formula & system & method & remark & electronic DOS in a window of about ±0.2 eV centered on the Fermi energy [states/eV per atom] \\
\hline
CrB-type SrSi (001) surface & 12.2-Å-thick slab & GGA-PBEsol & doubtful & 0.252 \\